DFT results

| Crystal | System | Functional | Remark | Result |
|---|---|---|---|---|
| regular Si-O bond adjacent to the Si4O5N2/Si(001) interface | 1.4 Å into the amorphous Si4O5N2 from interface 1, total charge 0, reaction: among the atoms of Si-O + H2O, a step that breaks O-H and forms Si-O and O-H | hybrid DFT (HSE06) | one path at one site in one model; a more direct path may be much lower; an end point may not be fully relaxed; not checked against measurements | TS energy referenced to the separated reactants, neutral site and gas-phase H2O 1.76 eV |
| regular Si-O bond near the interface of HfO2/nitrided SiO2 on Si(001) | 1.4 Å into the amorphous SiO2 from interface 2, the first interface of SiO2 with HfO2, total charge 0, reaction: Si-O + H2O → Si-OH + H-O | DFT (r2SCAN) | one path at one site in one model; not checked against measurements | TS energy referenced to the separated reactants, neutral site and gas-phase H2O 0.79 eV; formation energy of the final state from the neutral site and gas-phase H2O 0.38 eV |